{"compound": "SiO2 (amorphous, 4.1 surface OH per nm²)", "system": "C atom (in a molecule with no bond to the surface; bonded to 3 H and C; one of 3 alike) of intact adsorbed tBuNH2, θ = 0.69 nm⁻²", "method": "PBEsol ΔSCF on r2SCAN+rVV10 geometries", "remark": "not checked against measurements; one small patch, and a learned potential made the glass; the surface is metastable, as it has a lower form; at best metastable, as a reacted form is lower", "core-level C 1s binding-energy shift (relative to C bonded to 3 H and C in gaseous tBuNH2) [eV]": -0.38}
{"compound": "clean monoclinic HfO2(-111) slab", "system": "C atom (in CH3Cl2Si; bonded to 3 H and Si) of reacted SiMeCl3 (split into CH3Cl2Si (on Hf and O) and Cl (on Hf)), θ = 0.76 nm⁻²", "method": "HSE06 ΔSCF on r2SCAN+rVV10 geometries", "remark": "not checked against measurements; other products may be lower", "core-level C 1s binding-energy shift (relative to C bonded to 3 H and Si in gaseous SiMeCl3) [eV]": -0.73}
{"compound": "C", "space_group": "Fd-3m", "system": "Al on C's site next to Si on C's site, charge +1, atom: C with 3 C at 1.52 to 1.54 Å and 1 Si at 1.79 Å, 1.8 Å from the defect", "method": "PBEsol ΔSCF on r2SCAN geometries", "remark": "such values missed their lab check; one k-point can split like atoms by about 0.3 eV", "C 1s XPS chemical shift relative to the defect-free host [eV]": -0.62}
{"compound": "bare Ir(111)", "system": "C atom (bonded to 2 H, and to 2 Ir of the surface) of intact adsorbed CH2, coverage 0.98 per nm²", "method": "RPBE ΔSCF on r2SCAN+rVV10 geometries", "remark": "not checked against measurements; at best metastable, as a reacted form is lower", "C 1s BE shift from C with 4 bonded H neighbors in CH4 vapor (WF of the adsorbate-free surface added) [eV]": -2.40}
{"compound": "β-Si3N4(0001) surface with 6.0 NH2 and 6.0 NH groups per nm²", "system": "C atom (in C3NiO3; bonded to O and Ni; one of 3 alike) of the adsorbed product of the step Ni(CO)4 → Ni(CO)3* + CO, θ = 0.67 nm⁻²", "method": "PBEsol ΔSCF on r2SCAN+rVV10 geometries", "remark": "not checked against measurements; the product may have lower forms; less sure, as electrons probably drifted into a level that the hole pulls down", "C 1s core-level shift (CLS) from the C with O and Ni as bonded neighbors in an isolated Ni(CO)4 molecule [eV]": -2.86}
{"compound": "OH-terminated α-Al2O3(0001) with terminal and bridging OH densities of 5.1 and 5.1 nm⁻², respectively", "system": "C atom (in C4H13N2Si; bonded to 3 H and N; one of 4 alike) of the adsorbed product of the step O-H* + SiH(NMe2)3 → O-SiH(NMe2)2* + HNMe2, θ = 0.73 nm⁻²", "method": "PBEsol ΔSCF on r2SCAN+rVV10 geometries", "remark": "not checked against measurements; the product may have lower forms", "C 1s core-electron binding energy shift (ΔCEBE) from C attached to 3 H and one N in gaseous (Me2N)3SiH [eV]": -0.52}
{"compound": "bare CoSi2(111) slab whose topmost trilayer is Si–Co–Si", "system": "C atom (bonded to H and 2 C; one of 4 alike) of intact adsorbed benzotriazole, θ = 0.91 nm⁻²", "method": "RPBE ΔSCF on r2SCAN+rVV10 geometries", "remark": "not checked against measurements", "core-level C 1s binding-energy shift (relative to C bonded to H and 2 C in gaseous benzotriazole, a mean over 4 such atoms, after adding the adsorbate-free surface's work function) [eV]": -0.88}
{"compound": "clean β-Ga2O3(010) surface", "system": "C atom (bonded to H and 2 C; one of 5 alike) of intact adsorbed aniline, θ = 0.73 nm⁻²", "method": "r2SCAN ΔSCF on r2SCAN+rVV10 geometries", "remark": "not checked against measurements; the surface is metastable, as it has a lower form", "C 1s XPS chemical shift vs. C bonded to H and 2 C in gaseous aniline, mean of 5 such atoms [eV]": 1.08, "initial-state part of the C 1s shift (relative to C bonded to H and 2 C in gaseous aniline, a mean over 5 such atoms) [eV]": 2.14, "final-state (screening) part of the C 1s shift (relative to C bonded to H and 2 C in gaseous aniline, a mean over 5 such atoms) [eV]": -1.06}
{"compound": "clean Ge(100)-p(2×2) with buckled dimers", "system": "C atom (in C8H13Pt; bonded to 3 C and Pt) of reacted Pt(MeCp)Me3 (split into C8H13Pt (on Ge) and CH3 (on Ge)), θ = 0.78 nm⁻²", "method": "PBEsol ΔSCF on r2SCAN+rVV10 geometries", "remark": "not checked against measurements; other products may be lower", "core-level C 1s binding-energy shift (relative to C bonded to 3 C and Pt in gaseous Pt(MeCp)Me3) [eV]": -0.80}
{"compound": "GaAs(110) (clean surface)", "system": "C atom (bonded to 3 H and N; one of 4 alike) of intact adsorbed SiMe2(NMe2)2, θ = 0.74 nm⁻²", "method": "r2SCAN ΔSCF on r2SCAN+rVV10 geometries", "remark": "not checked against measurements", "carbon 1s core-level shift (CLS) vs. the C atom with 3 H and one N as nearest neighbours in the free SiMe2(NMe2)2 molecule [eV]": -0.08, "initial-state contribution to the C 1s core-level shift relative to C bonded to 3 H and N in gas-phase SiMe2(NMe2)2 [eV]": 1.14, "relaxation part of the C 1s BE shift with respect to C bonded to 3 H and one N in gas-phase BDMADMS [eV]": -1.22}
{"compound": "clean Mo(110)", "system": "C atom (bonded to H, 2 C and Ni, and to Mo of the surface; one of 2 alike) of intact adsorbed NiCp2, θ = 0.89 nm⁻²", "method": "RPBE ΔSCF on r2SCAN+rVV10 geometries", "remark": "not checked against measurements; partly dissociated, with a bond stretched by over 18%; at best metastable, as a reacted form is lower", "C 1s BE shift from C with 4 bonded H neighbors in CH4 vapor (WF of the adsorbate-free surface added) [eV]": -2.23}
{"compound": "clean W(110)", "system": "C atom (in C8H10O2Ru; bonded to O and Ru, and to 3 W of the surface; one of 2 alike) of the adsorbed product of the step Ru(dmbd)(CO)3 → Ru(dmbd)(CO)2* + CO* (dmbd = 2,3-dimethylbutadiene), θ = 0.88 nm⁻²", "method": "RPBE ΔSCF on r2SCAN+rVV10 geometries", "remark": "not checked against measurements; the product may have lower forms", "chemical shift ΔEb of the C 1s photoelectron line, aligned to vacuum by adding the pre-adsorption work function and referred to C attached to O and Ru in gas-phase Ru(dmbd)(CO)3 [eV]": -3.58}
{"compound": "bare Ta(110)", "system": "C atom (in C8H13Pt; bonded to 3 H and Pt, and to 2 Ta of the surface) of reacted Pt(MeCp)Me3 (split into C8H13Pt (on Ta) and CH3 (on Ta)), coverage 0.81 per nm²", "method": "r2SCAN ΔSCF on r2SCAN+rVV10 geometries", "remark": "not checked against measurements; other products may be lower", "C 1s BE shift (adsorbate-free surface WF added, ref. C bonded to 3 H and Pt in MeCpPtMe3 gas) [eV]": -0.39, "initial-state part of the C 1s shift (relative to C bonded to 3 H and Pt in gaseous Pt(MeCp)Me3, after adding the adsorbate-free surface's work function) [eV]": 2.41, "final-state (screening) part of the C 1s shift (relative to C bonded to 3 H and Pt in gaseous Pt(MeCp)Me3, after adding the adsorbate-free surface's work function) [eV]": -2.80}
{"compound": "clean (11-20) surface of the 4H polytype of SiC", "system": "C atom (in C2H5Zn; bonded to 2 H, C and Zn, and to Si of the surface) of reacted ZnEt2 (split into C2H5Zn (on C and Si) and C2H5 (on Si)), θ = 0.93 nm⁻²", "method": "PBEsol ΔSCF on r2SCAN+rVV10 geometries", "remark": "not checked against measurements; other products may be lower", "ΔBE(C 1s) relative to C bonded to 2 H, C and Zn in gaseous ZnEt2 [eV]": 0.43}
{"compound": "bare GaN(10-10)", "system": "C atom (bonded to H and 2 C, and to Ga of the surface; one of 2 alike) of intact adsorbed MgCp2, coverage 1.01 per nm²", "method": "r2SCAN ΔSCF on r2SCAN+rVV10 geometries", "remark": "not checked against measurements; partly dissociated, with a bond stretched by over 18%", "C 1s core-level shift with respect to C bound to H, 2 C and Mg in gas-phase magnesocene [eV]": -0.63, "initial-state C 1s CLS vs. C bonded to H, 2 C and Mg in gas-phase MgCp2 [eV]": 0.96, "carbon 1s shift, final-state (screening) part, relative to C bonded to H, 2 C and Mg in gaseous magnesocene [eV]": -1.59}
{"compound": "fluorine-terminated silicon (111) with one fluorine atom on each outermost silicon atom", "system": "C atom (bonded to H, N and C; one of 2 alike) of intact adsorbed pyridine, θ = 0.87 nm⁻²", "method": "PBEsol ΔSCF on r2SCAN+rVV10 geometries", "remark": "not checked against measurements; an idealized termination; less sure, as electrons probably drifted into a level that the hole pulls down", "C 1s chemical shift relative to C bonded to H, N and another C in gas-phase pyridine [eV]": 1.00}